Compound & Symmetry & Functional & Formation energy from the elements [eV atom⁻¹] \\
\hline
TiNb12Al3 & Pmmm & r2SCAN & -0.18 \\
TlSrVS4 & P21/m & r2SCAN+rVV10 & -1.30 \\
SrAg9Zn2 & I41/amd & r2SCAN & -0.11 \\
Nb$_3$I$_7$Cl & P3m1, no. 156 & r2SCAN+rVV10 & -0.76 \\
AlV$_2$F$_9$ & P-3m1, no. 164 & r2SCAN+U & -3.40 \\
RbLiSnSe3 & P21/m & r2SCAN+rVV10 & -0.98 \\
PO$_2$F & P2$_1$2$_1$2$_1$, no. 19 & r2SCAN+rVV10 & -2.36 \\
FrNa$_2$NbS$_4$ & I-42m, no. 121 & r2SCAN+rVV10 & -1.33 \\
ScCu$_2$Zn & P6$_3$/mmc, no. 194 & r2SCAN & -0.28 \\
Np$_3$PN$_6$ & Cmc2$_1$, no. 36 & r2SCAN & -1.37 \\
Ca$_3$AlGe$_2$ & Pnma, no. 62 & r2SCAN & -0.62 \\
Pu$_{3}$NaRb$_{4}$O$_{8}$ & C2/m & r2SCAN+U & -2.59 \\
NaMgTeI & P3m1, no. 156 & r2SCAN+rVV10 & -1.20 \\
Ca$_2$IrZn$_2$ & Immm, no. 71 & r2SCAN & -0.40 \\
BaLaSn$_3$ & Cmcm, no. 63 & r2SCAN & -0.74 \\
LaPd$_4$In$_6$ & I-42m, no. 121 & r2SCAN & -0.63 \\